Relaxed structures from a DFT study of the reaction O-H* + Y(EtCp)3 → O-Y(EtCp)2* + EtCpH (first ligand exchange) on hydroxylated bixbyite Y2O3(111), with 3.1 bridging OH per nm²

They can include metastable forms and reference structures, such as a clean host or a free molecule. Learned potentials proposed many of the starting structures, and made any amorphous part.

A slab (C14H29O78Y49), relaxed in r2SCAN+rVV10 with the first 49 atoms held:
170
Lattice="14.9658 0 0 -7.4829 12.9608 0 0 0 30" pbc="T T F"
H -1.825 3.313 6.002
H 5.525 9.718 6.001
H -3.696 12.884 6
H 0.259 6.599 6.153
H -1.896 9.438 6.152
H 1.63 9.884 6.155
O -1.912 3.443 6.949
O 5.454 9.577 6.948
O -3.539 12.894 6.947
O 0.044 6.606 7.089
O -1.782 9.615 7.089
O 1.737 9.692 7.09
O 3.625 6.319 7.573
O -3.821 6.657 7.573
O 0.195 12.936 7.573
O 10.947 0.073 7.771
O 9.253 3.141 7.771
O 2.074 3.438 7.77
O 5.58 3.372 7.772
O 7.615 6.438 7.772
O 9.425 9.44 7.77
Y -1.958 5.545 8.085
Y 3.656 8.487 8.086
Y -1.699 11.879 8.085
Y 3.739 2.058 8.239
Y 7.326 2.067 8.162
Y 11.31 2.204 8.24
Y 9.509 5.306 8.162
Y 5.612 5.577 8.162
Y 7.398 8.688 8.24
Y 1.765 5.472 8.427
Y -0.001 8.637 8.361
Y -3.624 8.691 8.426
Y 1.857 11.748 8.427
Y 0.221 2.395 8.503
Y -5.519 11.567 8.505
Y 5.295 11.95 8.504
O 1.839 0.818 8.775
O 13.335 1.179 8.775
O 7.274 10.954 8.776
O 5.481 0.798 9.087
O 11.531 4.343 9.086
O -0.263 4.528 9.118
O 5.435 7.81 9.087
O 3.69 10.464 9.118
O -3.429 10.92 9.118
O -1.657 7.545 9.301
O 1.773 7.75 9.302
O -0.12 10.617 9.302
O 7.567 2.309 10.312
O 5.68 5.235 10.315
O 9.163 5.381 10.302
O 11.031 1.922 10.483
O 3.638 2.452 10.492
O 7.777 8.589 10.472
O -4.05 8.61 10.624
O 1.99 12.138 10.649
O 0.239 2.154 10.737
O 2.05 5.162 10.657
O -5.736 11.677 10.726
O 5.498 12.077 10.734
Y 2.099 0.929 11.103
Y 13.1 1.339 11.127
Y 7.251 10.679 11.126
Y 5.615 1.342 11.191
Y 11.008 4.182 11.198
Y 5.859 7.434 11.172
Y 0.003 4.317 11.337
Y -3.739 10.789 11.309
Y 3.734 10.791 11.328
Y 7.48 4.314 11.358
Y 9.133 1.211 11.493
Y 3.965 4.437 11.524
Y 1.867 7.285 11.535
Y 9.337 7.29 11.462
Y -2.13 7.702 11.505
Y 0.227 10.929 11.544
O -0.233 6.518 11.877
O 1.975 9.49 11.946
O -1.749 9.912 11.893
O 4.031 0.005 11.977
O 12.958 3.458 12.013
O 5.494 9.46 12.01
O 11.297 6.203 12.145
O 7.185 0.057 12.192
O 3.962 6.729 12.168
O 5.766 3.239 12.404
O 9.273 3.389 12.389
O 7.382 6.326 12.383
O 1.649 1.048 13.328
O 13.179 0.855 13.363
O 7.603 11.01 13.362
O -4.04 10.635 13.502
O 3.76 11.141 13.526
O 9.528 0.828 13.593
O 0.315 4.195 13.575
O 9.453 7.845 13.551
O 3.407 4.365 13.681
O -1.889 7.826 13.813
O 0.195 10.63 13.853
O 1.664 7.367 13.969
Y -0.314 6.297 14.085
Y -1.981 10.018 14.143
Y 2.186 9.671 14.182
Y 5.652 9.907 14.213
Y -3.862 12.865 14.177
Y -1.711 3.112 14.264
Y 3.795 6.517 14.334
Y -0.006 0.052 14.394
Y -3.787 6.59 14.384
Y 0.082 12.902 14.428
Y 1.932 2.968 14.536
Y 9.363 3.054 14.544
Y 7.658 6.589 14.535
Y 9.167 9.741 14.548
Y 11.318 0.151 14.58
Y 5.463 3.328 14.554
O -2.142 5.193 14.708
O 7.353 2.19 14.927
O 9.385 5.269 14.913
O 5.74 5.514 14.93
O 4.038 8.616 14.87
O -1.945 12.134 14.864
O 3.862 1.925 15.003
O 11.351 2.314 15.101
O 7.278 8.682 15.081
O -5.658 11.933 15.521
O -0.059 2.039 15.576
O 5.718 11.899 15.589
O -3.923 8.712 15.676
O 2.024 11.932 15.688
H 5.791 11.715 16.53
H -5.484 12.065 16.458
O 1.828 3.981 16.609
H -2.474 4.337 16.649
H 0.459 5.926 16.553
H -1.153 6.708 16.636
H -3.799 8.719 16.629
H 1.953 11.811 16.639
H 2.843 0.837 17.03
H 2.658 4.046 17.087
C -0.336 6.283 17.234
H 0.626 8.211 17.499
C -1.915 4.234 17.566
Y 0.294 2.694 17.653
H -6.92 12.44 17.781
C 2.258 0.945 17.934
C -0.887 5.108 17.996
C 0.279 7.371 18.107
C 1.075 0.267 18.319
H 12.076 2.496 18.551
C 12.826 3.275 18.582
H 1.139 6.992 18.66
H -0.446 7.747 18.831
C 2.545 1.896 18.937
H 3.404 2.555 18.951
C -0.475 4.672 19.283
C 0.648 0.807 19.557
C -1.264 3.557 19.648
H 0.284 5.132 19.902
C 1.565 1.81 19.951
H -0.216 0.489 20.125
H -1.207 3.018 20.581
H 1.976 3.55 21.117
C 1.606 2.53 21.262
H 0.599 2.621 21.676
H 3.522 1.73 21.9
C 2.5 1.809 22.275
H 2.136 0.796 22.457
H 2.525 2.341 23.228

A slab (C14H29O78Y49), relaxed in r2SCAN+rVV10 with the first 49 atoms held:
170
Lattice="14.9658 0 0 -7.4829 12.9608 0 0 0 30" pbc="T T F"
H -1.825 3.313 6.002
H 5.525 9.718 6.001
H -3.696 12.884 6
H 0.259 6.599 6.153
H -1.896 9.438 6.152
H 1.63 9.884 6.155
O -1.912 3.443 6.949
O 5.454 9.577 6.948
O -3.539 12.894 6.947
O 0.044 6.606 7.089
O -1.782 9.615 7.089
O 1.737 9.692 7.09
O 3.625 6.319 7.573
O -3.821 6.657 7.573
O 0.195 12.936 7.573
O 10.947 0.073 7.771
O 9.253 3.141 7.771
O 2.074 3.438 7.77
O 5.58 3.372 7.772
O 7.615 6.438 7.772
O 9.425 9.44 7.77
Y -1.958 5.545 8.085
Y 3.656 8.487 8.086
Y -1.699 11.879 8.085
Y 3.739 2.058 8.239
Y 7.326 2.067 8.162
Y 11.31 2.204 8.24
Y 9.509 5.306 8.162
Y 5.612 5.577 8.162
Y 7.398 8.688 8.24
Y 1.765 5.472 8.427
Y -0.001 8.637 8.361
Y -3.624 8.691 8.426
Y 1.857 11.748 8.427
Y 0.221 2.395 8.503
Y -5.519 11.567 8.505
Y 5.295 11.95 8.504
O 1.839 0.818 8.775
O 13.335 1.179 8.775
O 7.274 10.954 8.776
O 5.481 0.798 9.087
O 11.531 4.343 9.086
O -0.263 4.528 9.118
O 5.435 7.81 9.087
O 3.69 10.464 9.118
O -3.429 10.92 9.118
O -1.657 7.545 9.301
O 1.773 7.75 9.302
O -0.12 10.617 9.302
O 7.568 2.308 10.313
O 5.681 5.235 10.315
O 9.163 5.382 10.302
O 11.031 1.922 10.484
O 3.638 2.452 10.492
O 7.777 8.589 10.472
O -4.05 8.61 10.624
O 1.989 12.138 10.65
O 0.239 2.154 10.737
O 2.05 5.162 10.656
O -5.736 11.678 10.725
O 5.498 12.077 10.734
Y 2.099 0.929 11.102
Y 13.1 1.339 11.127
Y 7.251 10.679 11.125
Y 5.615 1.342 11.19
Y 11.008 4.181 11.198
Y 5.86 7.433 11.172
Y 0.003 4.317 11.337
Y -3.739 10.789 11.309
Y 3.733 10.791 11.327
Y 7.481 4.314 11.359
Y 9.133 1.21 11.494
Y 3.965 4.437 11.523
Y 1.868 7.285 11.535
Y 9.337 7.29 11.463
Y -2.129 7.702 11.504
Y 0.226 10.928 11.545
O -0.232 6.518 11.877
O 1.974 9.491 11.946
O -1.75 9.911 11.894
O 4.031 0.006 11.976
O 12.958 3.458 12.014
O 5.494 9.46 12.009
O 11.298 6.203 12.146
O 7.185 0.056 12.193
O 3.962 6.73 12.168
O 5.767 3.239 12.403
O 9.273 3.389 12.39
O 7.383 6.327 12.384
O 1.649 1.048 13.327
O 13.179 0.855 13.363
O 7.603 11.009 13.361
O -4.043 10.637 13.501
O 3.761 11.142 13.525
O 9.528 0.827 13.594
O 0.315 4.194 13.573
O 9.455 7.845 13.553
O 3.408 4.366 13.68
O -1.887 7.825 13.812
O 0.193 10.63 13.854
O 1.665 7.367 13.97
Y -0.312 6.297 14.084
Y -1.986 10.016 14.146
Y 2.186 9.675 14.185
Y 5.652 9.906 14.212
Y -3.863 12.866 14.176
Y -1.71 3.112 14.265
Y 3.794 6.518 14.334
Y -0.006 0.051 14.393
Y -3.785 6.59 14.384
Y 0.08 12.901 14.427
Y 1.932 2.968 14.534
Y 9.363 3.053 14.544
Y 7.66 6.589 14.535
Y 9.167 9.743 14.548
Y 11.319 0.15 14.579
Y 5.463 3.329 14.553
O -2.139 5.194 14.709
O 7.352 2.19 14.927
O 9.386 5.269 14.914
O 5.74 5.515 14.93
O 4.038 8.617 14.87
O -1.947 12.133 14.865
O 3.861 1.926 15.002
O 11.352 2.313 15.1
O 7.279 8.682 15.081
O -5.661 11.933 15.524
O -0.055 2.037 15.576
O 5.718 11.899 15.589
O -3.909 8.723 15.671
O 2.026 11.921 15.685
H 5.794 11.714 16.529
H -5.49 12.068 16.46
O 1.818 3.998 16.6
H -2.472 4.336 16.641
H 0.438 5.937 16.572
H -3.783 8.731 16.624
H 1.956 11.8 16.636
H -1.166 6.727 16.68
H 2.853 0.822 17.024
H 2.647 4.072 17.079
C -0.349 6.284 17.265
C -1.919 4.223 17.561
H 0.623 8.203 17.564
Y 0.3 2.697 17.65
H -6.899 12.443 17.837
C 2.278 0.953 17.93
C -0.899 5.097 18.009
C 0.281 7.35 18.156
C 1.101 0.284 18.349
H 12.076 2.467 18.516
C 12.819 3.251 18.563
H 1.148 6.954 18.687
C 2.578 1.928 18.906
H 3.435 2.59 18.89
H -0.432 7.71 18.899
C -0.497 4.65 19.295
C 0.692 0.853 19.579
C -1.282 3.525 19.64
C 1.613 1.867 19.934
H 0.254 5.106 19.925
H -0.165 0.55 20.164
H -1.229 2.976 20.567
H 2.075 3.628 21.044
C 1.669 2.627 21.223
H 0.664 2.769 21.626
H 3.551 1.783 21.897
C 2.534 1.916 22.267
H 2.131 0.928 22.493
H 2.577 2.49 23.196

A slab (C14H29O78Y49), relaxed in r2SCAN+rVV10 with the first 49 atoms held:
170
Lattice="14.9658 0 0 -7.4829 12.9608 0 0 0 30" pbc="T T F"
H -1.825 3.313 6.002
H 5.525 9.718 6.001
H -3.696 12.884 6
H 0.259 6.599 6.153
H -1.896 9.438 6.152
H 1.63 9.884 6.155
O -1.912 3.443 6.949
O 5.454 9.578 6.948
O -3.539 12.894 6.947
O 0.044 6.606 7.089
O -1.782 9.615 7.089
O 1.737 9.692 7.09
O 3.625 6.319 7.573
O -3.821 6.657 7.573
O 0.195 12.936 7.573
O 10.947 0.073 7.771
O 9.253 3.142 7.771
O 2.074 3.438 7.77
O 5.58 3.372 7.772
O 7.615 6.438 7.772
O 9.425 9.44 7.77
Y -1.958 5.546 8.085
Y 3.656 8.487 8.086
Y -1.699 11.879 8.085
Y 3.739 2.058 8.239
Y 7.326 2.067 8.162
Y 11.31 2.204 8.24
Y 9.509 5.306 8.162
Y 5.612 5.577 8.162
Y 7.398 8.688 8.24
Y 1.765 5.472 8.426
Y -0.001 8.637 8.362
Y -3.624 8.691 8.426
Y 1.857 11.748 8.427
Y 0.221 2.395 8.503
Y -5.519 11.567 8.505
Y 5.295 11.95 8.504
O 1.839 0.818 8.775
O 13.334 1.179 8.775
O 7.274 10.954 8.776
O 5.481 0.798 9.087
O 11.531 4.343 9.086
O -0.264 4.528 9.118
O 5.435 7.81 9.087
O 3.69 10.464 9.118
O -3.429 10.92 9.118
O -1.657 7.545 9.301
O 1.773 7.75 9.302
O -0.12 10.617 9.302
O 7.565 2.31 10.312
O 5.682 5.238 10.315
O 9.166 5.386 10.304
O 11.029 1.922 10.484
O 3.637 2.453 10.491
O 7.782 8.589 10.475
O -4.047 8.607 10.628
O 1.988 12.137 10.649
O 0.236 2.153 10.735
O 2.051 5.164 10.654
O -5.735 11.678 10.725
O 5.498 12.077 10.733
Y 2.097 0.93 11.104
Y 13.098 1.339 11.128
Y 7.253 10.681 11.127
Y 5.613 1.344 11.191
Y 11.005 4.181 11.198
Y 5.864 7.436 11.172
Y 0.001 4.316 11.33
Y -3.739 10.789 11.31
Y 3.734 10.791 11.327
Y 7.48 4.316 11.357
Y 9.129 1.209 11.49
Y 3.965 4.439 11.522
Y 1.872 7.287 11.533
Y 9.343 7.29 11.475
Y -2.128 7.7 11.51
Y 0.224 10.927 11.545
O -0.227 6.517 11.881
O 1.974 9.491 11.947
O -1.752 9.909 11.897
O 4.03 0.007 11.977
O 12.954 3.463 12.014
O 5.497 9.462 12.01
O 7.181 0.055 12.189
O 11.305 6.196 12.161
O 3.964 6.734 12.166
O 5.766 3.243 12.403
O 9.268 3.388 12.385
O 7.386 6.328 12.387
O 1.647 1.053 13.327
O 13.177 0.856 13.361
O 7.606 11.013 13.363
O 0.313 4.189 13.549
O -4.045 10.64 13.501
O 3.762 11.144 13.522
O 9.519 0.824 13.59
O 9.466 7.842 13.567
O 3.409 4.374 13.679
O -1.873 7.817 13.817
O 0.191 10.629 13.854
O 1.668 7.37 13.975
Y -0.291 6.284 14.078
Y -1.989 10.013 14.148
Y 2.187 9.68 14.185
Y 5.655 9.911 14.213
Y -3.867 12.87 14.178
Y -1.714 3.124 14.265
Y 3.801 6.524 14.332
Y -0.007 0.06 14.394
Y -3.767 6.581 14.406
Y 0.075 12.899 14.425
Y 1.927 2.984 14.533
Y 9.35 3.053 14.537
Y 7.667 6.59 14.539
Y 11.316 0.152 14.572
Y 5.459 3.334 14.555
Y 9.169 9.745 14.554
O -2.107 5.198 14.77
O 7.343 2.187 14.926
O 9.391 5.265 14.914
O 5.743 5.519 14.932
O 4.04 8.623 14.869
O -1.952 12.132 14.864
O 3.854 1.935 14.998
O 11.339 2.317 15.079
O 7.281 8.685 15.081
O -5.667 11.939 15.531
O -0.059 2.057 15.564
O 5.715 11.906 15.587
O -3.896 8.731 15.671
O 2.026 11.921 15.681
O 1.688 4.164 16.515
H 5.792 11.727 16.528
H -5.505 12.09 16.467
H -3.765 8.738 16.623
H 1.959 11.802 16.632
H 12.088 3.531 16.876
H 2.849 0.86 16.966
H 2.461 4.428 17.02
H -1.27 5.663 16.986
Y 0.259 2.792 17.619
H 4.081 3.082 17.576
C 12.755 3.79 17.689
C -1.362 4.916 17.761
C 2.291 1.054 17.871
H -6.876 12.528 17.921
C 1.131 0.404 18.367
C 3.869 2.939 18.644
H 0.929 6.271 18.713
C 2.642 2.086 18.77
C 12.908 3.066 18.896
H 4.73 2.379 19.026
C -0.687 4.904 19.007
H 2.946 4.881 19.03
H 12.381 2.16 19.166
H 4.705 4.86 19.211
H -1.126 7.63 19.2
C 3.795 4.279 19.367
C 0.237 5.97 19.51
C 0.759 1.044 19.568
C -1.135 3.764 19.71
C 1.686 2.085 19.812
C -0.519 7.207 20.004
H -0.085 0.787 20.191
H 0.854 5.574 20.323
H 3.673 4.138 20.442
H 0.167 7.979 20.359
H 1.67 2.754 20.66
H -0.811 3.472 20.699
H -1.194 6.944 20.82

A slab (C14H29O78Y49), relaxed in r2SCAN+rVV10 with the first 49 atoms held:
170
Lattice="14.9658 0 0 -7.4829 12.9608 0 0 0 30" pbc="T T F"
H -1.825 3.313 6.002
H 5.525 9.718 6.001
H -3.696 12.884 6
H 0.259 6.599 6.153
H -1.896 9.438 6.152
H 1.63 9.884 6.155
O -1.912 3.443 6.949
O 5.454 9.577 6.948
O -3.539 12.894 6.947
O 0.044 6.606 7.089
O -1.782 9.615 7.089
O 1.737 9.692 7.09
O 3.625 6.319 7.573
O -3.821 6.657 7.573
O 0.195 12.936 7.573
O 10.947 0.073 7.771
O 9.253 3.141 7.771
O 2.074 3.438 7.77
O 5.58 3.372 7.772
O 7.615 6.438 7.772
O 9.425 9.44 7.77
Y -1.958 5.545 8.085
Y 3.656 8.487 8.086
Y -1.699 11.879 8.085
Y 3.739 2.058 8.239
Y 7.326 2.067 8.162
Y 11.31 2.204 8.24
Y 9.509 5.306 8.162
Y 5.612 5.577 8.162
Y 7.398 8.688 8.24
Y 1.765 5.472 8.427
Y -0.001 8.637 8.361
Y -3.624 8.691 8.426
Y 1.857 11.748 8.427
Y 0.221 2.395 8.503
Y -5.519 11.567 8.505
Y 5.295 11.95 8.504
O 1.839 0.818 8.775
O 13.335 1.179 8.775
O 7.274 10.954 8.776
O 5.481 0.798 9.087
O 11.531 4.343 9.086
O -0.263 4.528 9.118
O 5.435 7.81 9.087
O 3.69 10.464 9.118
O -3.429 10.92 9.118
O -1.657 7.545 9.301
O 1.773 7.75 9.302
O -0.12 10.617 9.302
O 7.569 2.306 10.308
O 5.689 5.236 10.305
O 9.167 5.381 10.301
O 11.027 1.928 10.477
O 3.64 2.438 10.482
O 7.773 8.579 10.47
O 2.038 5.16 10.647
O -4.037 8.611 10.64
O 1.999 12.155 10.641
O 0.232 2.15 10.733
O -5.733 11.68 10.738
O 5.511 12.08 10.733
Y 2.102 0.943 11.114
Y 13.095 1.343 11.109
Y 7.255 10.657 11.119
Y 5.615 1.334 11.192
Y 10.993 4.195 11.192
Y 5.826 7.418 11.185
Y 0.001 4.323 11.324
Y -3.751 10.782 11.336
Y 3.745 10.802 11.323
Y 7.475 4.309 11.351
Y 9.136 1.222 11.487
Y 3.965 4.438 11.491
Y 1.868 7.294 11.54
Y 9.338 7.289 11.46
Y -2.117 7.683 11.54
Y 0.249 10.947 11.52
O -0.241 6.494 11.926
O 1.986 9.519 11.906
O -1.733 9.914 11.894
O 4.026 0.004 12.019
O 12.934 3.469 12
O 5.488 9.455 12.006
O 7.195 0.065 12.188
O 11.313 6.199 12.176
O 3.934 6.7 12.193
O 5.781 3.224 12.394
O 9.27 3.396 12.395
O 7.371 6.317 12.368
O 13.184 0.864 13.344
O 1.648 1.108 13.344
O 7.611 10.967 13.353
O 0.275 4.128 13.531
O 9.438 7.83 13.533
O 3.784 11.136 13.532
O 9.546 0.838 13.586
O 3.433 4.282 13.591
O -4.011 10.614 13.579
O 0.235 10.672 13.836
O 1.627 7.471 13.86
O -1.872 7.842 13.913
Y 2.199 9.658 14.144
Y -1.893 10.053 14.102
Y -1.753 3.152 14.203
Y -0.225 6.242 14.158
Y 5.638 9.855 14.211
Y -3.862 12.894 14.232
Y -7.475 12.945 14.277
Y 3.64 6.428 14.428
Y 0.105 12.926 14.427
Y 9.355 3.052 14.548
Y 5.444 3.327 14.546
Y -3.786 6.609 14.454
Y 7.621 6.563 14.508
Y 11.331 0.15 14.574
Y 1.947 3.075 14.574
Y 9.208 9.661 14.627
O -2.086 5.193 14.835
O 7.349 2.197 14.929
O 9.358 5.262 14.941
O 5.695 5.495 14.937
O 4.017 8.566 14.873
O -1.924 12.161 14.878
O 3.811 1.962 15.099
O 11.363 2.322 15.095
O 7.262 8.643 15.097
O -5.684 12.001 15.532
O -0.048 2.027 15.554
O 5.758 11.898 15.57
O 1.865 5.217 15.701
O 2.033 12.001 15.707
O -4.309 8.395 15.927
H -0.278 2.031 16.487
H 5.857 11.733 16.512
H -5.633 12.176 16.476
H 1.78 5.33 16.651
H 1.976 11.868 16.657
H 11.694 5.196 16.769
H 8.04 10.282 17.001
H 10.304 3.15 17.19
H 8.678 5.088 17.449
H 5.613 9.581 17.393
H 8.643 2.671 17.637
H 6.906 7.511 17.571
C 11.535 5.678 17.726
Y -4.631 8.039 17.931
C 8.495 9.969 17.93
C 9.537 3.207 17.97
H -1.547 6.837 17.96
H 4.629 8.304 18.075
H -4.698 11.316 18.185
C 9.211 4.662 18.311
C 5.494 8.941 18.269
C -2.498 6.523 18.369
C 6.757 8.108 18.481
C 10.437 5.478 18.607
C -5.333 10.524 18.563
H 9.943 2.684 18.839
C 7.967 8.949 18.767
H 5.289 9.568 19.139
H 8.529 4.707 19.164
H 6.611 7.404 19.305
C -3.007 6.851 19.65
C 10.717 6.188 19.797
C -5.154 9.856 19.797
C 8.776 8.901 19.924
H -2.516 7.456 20.399
H -4.384 10.063 20.526
H 10.077 6.223 20.668
H 8.625 8.235 20.761
